| Formula | Symmetry | Case | Functional | Remark | Result |
|---|---|---|---|---|---|
| self-trapped holes (a peroxide at charge +2) in amorphous In-Ga-Zn oxide (In:Ga:Zn = 1:2:1) | - | on atoms within a few Å of an O site at the top of the valence band, originally bonded to Ga at 1.92 Å, Zn at 1.92 Å, Zn at 1.95 Å, In at 2.41 Å, Fermi level at the conduction band minimum, against the perfect film | DD-PBE0 | a learned potential made the glass; not checked against measurements, and a related check on crystals missed; one site in one model | defect formation energy E^f[X^q] for q = +2 3.63 eV |
| the aqueous cleavage of the Si-C bond of Si(NH2)3-CH2SiH3 (a cluster model of SiCN) by OH⁻ | - | 3 further explicit waters, etchant at 1 mol/L, associative path | ωB97M-V/SMD//B3LYP-D4 | this method missed its lab check | gas-phase electronic contribution to ΔG‡ at 25 °C -35.4 kJ/mol; continuum solvation contribution to ΔG‡ at 25 °C 63.8 kJ/mol; ZPE correction to the activation free energy at 25 °C 17.4 kJ/mol; thermal enthalpy correction to ΔG‡ (excluding ZPE) at 25 °C -5.8 kJ/mol; entropic component of the activation free energy (−TΔS, 25 °C) 64.7 kJ/mol |
| amorphous In-Ga-Zn oxide (In:Ga:Zn = 1:3:2) | - | O atom (of a hydroxyl; neighbours Ga at 1.94 Å (which has 5 O), Ga at 2.00 Å (5 O); H at 0.971 Å; 0.97 Å from the defect) at an O vacancy holding two H (charge +2; as one H on metal and a hydroxyl; the missing O was bonded to 1 In, 1 Ga and 2 Zn; nearest metals Ga at 1.7 Å, Zn at 2.1 Å, Zn at 2.3 Å, In at 2.8 Å and Ga at 3.5 Å) | LAK ΔSCF on r²SCAN geometries | a learned potential made the glass; without the cell's charged background, about 0.2 eV higher per unit of positive charge | ΔEB(O 1s) with respect to the pristine-film O average 2.26 eV |
| amorphous Ta₂O₅ surface with an OH density of 4.7 nm⁻² | - | reaction O-H* + Ru(PhEt)(Et-chd) → O-Ru(PhEt)(Et-chd·H)* (Ru(PhEt)(Et-chd) = (1-ethyl-1,4-cyclohexadiene)(ethylbenzene)ruthenium), surface cell area 1.27 nm² | HSE06-D3(BJ)//r²SCAN+rVV10 | r2SCAN+rVV10 missed its lab check on barriers; a lower path may exist; a structure isn't fully relaxed; one patch of a glass that a learned potential made; the slab has a lower form | activation barrier from the adsorbed state 0.67 eV; transition-state energy relative to the separated reactants -1.03 eV |
| CH₃ on Pt(111) | - | - | rev-vdW-DF2 | this method missed its lab check on binding energies | harmonic Gibbs free energy of adsorption at 10 Pa and 200 °C -1.08 eV; harmonic Gibbs free energy of adsorption at 10 Pa and 300 °C -0.85 eV; harmonic Gibbs free energy of adsorption at 10 Pa and 400 °C -0.63 eV |
| dimerized Si(100) slab (2×1 reconstruction, one terminal H per dimer atom) | - | band of the antisymmetric Mo-O stretch of O bonded to Mo (one mode per cell) at the reacting site after the step Si-H* + MoO2Cl2 → Si-MoO2Cl* + HCl, 1.2 nm² surface cell | r²SCAN+rVV10 | the product may have lower forms | avg. bond length (stretching bonds) 1.690 Å; Cartesian force constant of the bonded pair projected onto the bond axis 48.0 eV/Å² |
| Al on Pt's site in a stack of amorphous HfO2 between Pt(111) electrodes | - | at interface 1, in the electrode monolayer next to the oxide, with 1 O–defect and 9 Pt–defect bonds, 9.9×10¹³ cm⁻² | PBEsol | one site in one model; only its sign was checked against measurements | shift of the metal/oxide barrier for electrons (positive toward higher effective work function) -0.04 eV |
| gas-phase dissociative electron attachment e⁻ + W(NtBu)2(NMe2)2 → W(NtBu)(NMe2)2⁻ + NtBu | - | - | PBE0-D3(BJ)//ωB97X-D3(BJ) | not checked against measurements | Eth (thermochemical, 0 K) 5.16 eV |
| aqueous species Fe(C₅HF₆O₂)(H₂O)₄²⁺ | - | octahedral, sextet, ligand bound by 2 carbonyl O; ligand, in any protonation state: hexafluoroacetylacetonate | ωB97M-V/SMD//B3LYP-D4 with no outer waters | - | highest occupied molecular orbital (HOMO) energy -10.280 eV; E_LUMO (possibly a diffuse state) -2.509 eV; continuum-model energy of solvation -937.5 kJ/mol; dipole moment about the center of mass 26.78 D |
| quartz (SiO₂) | #154 | Ag-for-Si substitution | r2SCAN | - | QTAIM charge of the Ag atom with the defect in the +2 charge state 1.02 e; QTAIM charge of the Ag atom with the defect in the 0 charge state 1.39 e; QTAIM charge of the Ag atom with the defect in the -1 charge state 1.27 e; QTAIM charge of the Ag atom with the defect in the -2 charge state 1.04 e; QTAIM charge of the Ag atom with the defect in the -3 charge state 0.61 e |
| bare Mo(110) surface | - | reaction MoCl5 → MoCl4* + Cl* at a full inhibitor layer of aniline (bound by aniline → C6H6N* + ½ H2; 2.6 per nm²), less one molecule per cell,, A = 1.54 nm², P = 10 Pa | transition-state theory on r²SCAN+rVV10 | not checked against measurements; an upper limit; with estimated vibrations | log10 of the reactive uptake coefficient at 400 °C 0.0 |
| Co(CH₃N(CH₂)CH₂CH₂N(CH₃)CH₃)Cl₂ surface species on the Al/Co-terminated (110) facet of CoAl | - | - | rev-vdW-DF2 | - | shortest Co-Al distance (adsorbate Co, surface Al) 2.44 Å; d_min(Co_ads-Co_surf) 2.55 Å; shortest C-Co distance (adsorbate C, surface Co) 2.03 Å; shortest H-Co distance (adsorbate H, surface Co) 1.69 Å; shortest Cl-Co distance (adsorbate Cl, surface Co) 2.29 Å; shortest Cl-Al distance (adsorbate Cl, surface Al) 2.54 Å |
| amorphous WO₃ with 4.1 OH/nm² (model of the native oxide on W) | - | reaction O-H* + MoO2Br2 → O-MoO2Br* + HBr, A = 1.46 nm², P = 10 Pa | transition-state theory on ωB97M-V//r²SCAN+rVV10 | r2SCAN+rVV10 missed its lab check on sticking probabilities; one patch of a glass that a learned potential made | common logarithm of the net per-site reaction rate in s⁻¹ at 150 °C, competition from other reactions ignored -1.2; common logarithm of the net per-site reaction rate in s⁻¹ at 250 °C, competition from other reactions ignored -1.2; common logarithm of the net per-site reaction rate in s⁻¹ at 350 °C, competition from other reactions ignored -1.2; common logarithm of the net per-site reaction rate in s⁻¹ at 450 °C, competition from other reactions ignored -1.2 |
| F⁻-induced In–O bond scission in the In₂O₃ model cluster In(OH)₂(H₂O)-OIn(OH)₂(H₂O) in water | - | 3 additional explicit water molecules, 1 M etchant, pathway in which the metal first binds the incoming group | ωB97M-V/SMD//B3LYP-D4 | this method missed its lab check; includes the metal's uptake of water; the metal may hold too few waters; forms with a further bridge, which can be much lower, were left out | E_elec(RC) rel. to isolated reactants -107.8 kJ/mol; electronic energy of the first transition state (In-F bond formation) relative to the separated reactants -90.3 kJ/mol; ΔE_elec (separated reactants → INT, bond intact, new metal-bound group other than H2O) -121.9 kJ/mol; ΔE(TS2, In–O cleavage) relative to separated reactants -81.7 kJ/mol; Eel(product complex) − Eel(separated reactants) -88.9 kJ/mol |
| tetragonal polymorph of ZrO₂ (P42/nmc) with 6.25% of its cations replaced by Y, one cation plane normal to the polar phase's b axis being filled before the adjacent one is started, and 1.56% of its O sites left vacant to balance the charge | - | no applied stress or strain, modeled with a Zr₃₀Y₂O₆₃ cell | r2SCAN | - | minimum pseudocubic lattice parameter 5.111 Å; intermediate-length cell edge in the pseudocubic setting 5.113 Å; max(apc, bpc, cpc) 5.209 Å |
| otherwise H-covered 3C-SiC(001)-2×1 | - | reaction C2H2(g) → C2H2* (addition to dangling bonds; one C atom bonds to each site) at the two atoms of one dimer (bare Si and bare Si), 1.52 nm² supercell | RPBE//r²SCAN+rVV10 | not checked against measurements | E(product) − E(separated reactants) -2.79 eV |
| fcc Ir | Fm-3m | Mn on Ir's site next to a vacancy of Ir, in the lowest form on its migration path | r2SCAN | - | site-projected magnetic moment at the solute, μ_solute 3.5 Bohr magnetons; change in total magnetic moment due to the defect 2.5 Bohr magnetons |
| a 5-layer stack of BN in Ab Ba Ac Ba Ab stacking | - | sites lettered from the bottom, anions in capitals | rev-vdW-DF2 | not checked against measurements | lattice const. (fixed to the 1L value) 2.509 Å; interlayer binding energy per interface 21.26 meV/Å^2; out-of-plane potential difference (top minus bottom, in vacuum) 0.0 mV; out-of-plane 2D polarization (positive upward) 0.000 pC/m |
| Cr + Co system (two neutral atoms in free space) | - | lowest electronic state found, relative to the separated-atom limit | scalar-relativistic Hartree-Fock | not checked against measurements | interatomic potential at 1.8 Å 4.651 eV; interatomic potential at 2 Å 2.568 eV |
| gaseous IrCp(PF3) | - | name: (cyclopentadienyl)(trifluorophosphine)iridium | ωB97M-V//ωB97X-D3(BJ) | - | Ir 5d character of the added electron's orbital in the geometry-optimised anion 57 %; C 2p character of the added electron's orbital in the geometry-optimised anion 27 %; P 3p character of the added electron's orbital in the geometry-optimised anion 9 %; contribution from outside the free atoms' occupied shells to the extra electron's orbital in the optimised anion 4 %; √⟨r²⟩ of the excess-electron orbital at the anion's equilibrium structure 1.8 Å |
| regular Ge-Ge bond near the nitrided GeO₂/Ge(001) interface | - | 1.1 Å into the Ge from interface 2, total charge 0, reaction: among the atoms of Ge-Ge + H2O, a step that breaks Ge-Ge and O-H and forms Ge-H and Ge-H | HSE06 | one path at one site in one model; not checked against measurements | EIS − E(site⁰) − E(H₂O, gas) 0.24 eV; energy of the reaction-path end point relative to the neutral site and H₂O at infinite separation 1.29 eV |
| the reaction Al(CH3CH(CH2)CH3)F* → AlF* + CH3CH(CH2)CH3* on Al/Rh-terminated RhAl(110) | - | - | harmonic transition-state theory on optB88-vdW//rev-vdW-DF2 | the same calculation in rev-vdW-DF2 missed its lab check on barriers | base-10 logarithm of the forward reaction rate constant in s⁻¹ at 200 °C 6.6; base-10 logarithm of the forward reaction rate constant in s⁻¹ at 300 °C 7.7; base-10 logarithm of the forward reaction rate constant in s⁻¹ at 400 °C 8.4; log₁₀(k_−1/s⁻¹), reverse step, per site with θ = 1 for each reacting adsorbate, T = 300 °C 9.1 |
| freestanding Hf₀.₅Zr₀.₅O₂ membrane with (001) faces and 2 cation layers, derived from the tetragonal P42/nmc polymorph | - | indices based on a 3.6 × 3.6 × 5.2 Å unit cell, layered Hf/Zr ordering, 2 adsorbed H₂O per face, 26 Å² surface cell | PBEsol on r²SCAN+rVV10 geometries | not checked against measurements | ΔE_bulk of the parent phase relative to the m-phase (P21/c) 106.7 meV per cation |
| gaseous IrOBr4 | - | name: tetrabromooxoiridium | PBE0-D3(BJ)//ωB97X-D3(BJ) | not checked against measurements | adiabatic ionization energy (rearranged cation) 9.24 eV; vertical electron affinity 3.80 eV; EA_ad 4.36 eV; vertical electron detachment energy of the anion 4.67 eV |
| bare (110) face of NiAl | - | surface Ni atom (bonded to 6 Al and 4 Ni, and to Hf of the adsorbate; 0.1 Å below the adsorbate-free surface's top heavy atom) beside intact adsorbed Hf(NMe2)4, at a coverage of 1.08/nm² | r²SCAN+rVV10 | - | Ni-Al bond length (min) 2.42 Å; largest bond length d(Ni–Al) 2.52 Å; shortest Ni–Ni bond length 2.80 Å; longest Ni–Ni bond length 2.84 Å; distance from surface Ni to the bonded Hf atom of the adsorbate 2.68 Å |
| polar o-HfO₂ co-doped on the cation sublattice with Sc (6.25%) and Nb (6.25%) | - | 0 GPa, Hf₂₈Sc₂Nb₂O₆₄ quasirandom supercell, single configuration | LDA | not checked against measurements | ⟨ε∞⟩ 5.30 |
| bixbyite In₂O₃(111) with a bridging hydroxyl coverage of 3.4 OH/nm² | - | reaction OH* + CF3COOH → O2CCF3* + H2O (surface group's replacement), 1.78 nm² supercell | r²SCAN+rVV10 | the product isn't quite the equation's | product-state bond length of the newly formed In–O bond 2.30 Å |
| single In adatom on free-standing monolayer h-BN with an H-terminated six-atom ring vacancy (6 rim atoms, one H each) | - | - | RPBE on r²SCAN+rVV10 geometries | the same calculation in r2SCAN+rVV10 missed its lab check | E_ads at the most favorable site, referenced to the isolated atom, positive for binding 0.05 eV; energy of the transition state for crossing the sheet, with the free atom as zero 1.38 eV; energy of the lowest-energy site referenced to the adatom on the pristine sheet -0.16 eV; energy difference between the penetration transition state and an adatom on the pristine sheet, positive if the transition state is higher 1.28 eV |
| RuO4 adsorbed on Ru(0001) precovered with 5.9 NH per nm² | - | 1.02 nm² cell | rev-vdW-DF2 | an adsorbed state may be short-lived | Bader charge on the adsorbate (net) -2.18 e; ΔWF on adsorption 0.50 eV; highest unscaled harmonic adsorbate frequency ω_max 657 1/cm |
| acac adlayer on mixed Al/Sc-terminated Al₃Sc(111) | - | 2.03 nm² cell, acac: acetylacetonate | optB88-vdW//rev-vdW-DF2 | not checked against measurements | mean formation energy per adsorbate at 3.9 per nm², referenced to CH₄(g), H₂O(g) and H₂(g) 3.26 eV |
| In-terminated InAs(001)/HfO₂ heterostructure | - | model's 2 In atoms bonded to two As, one H and one O in the InAs in a stack | PBEsol on HSE06 geometries | atoms' shifts narrowly missed their lab check; one small model of the interface | mean In 3d chemical shift (initial state) from the average binding energy in the bulk-like InAs region -0.32 eV; minimum In 3d binding-energy shift in the initial-state approximation, referenced to the mean line inside the InAs -0.33 eV; max ΔBE(In 3d), initial state only, vs. the mean line inside the InAs -0.31 eV |
| Si₃Ge (P-4m2) with a substitutional Bi concentration of 7.5×10²⁰/cm³ (6.25% of Ge lattice sites) | - | ordered alloy, periodically repeated neutral dopants, lattice constants fixed at the undoped r2SCAN values, no SOC | TASK on r²SCAN geometries | not checked against measurements | energy of the conduction valley at 0.33 of the way from Γ to Z relative to the band edge (undoped host) 0.254 eV; change on doping in the energy of the conduction valley at 0.33 of the way from Γ to Z relative to the band edge 0.130 eV |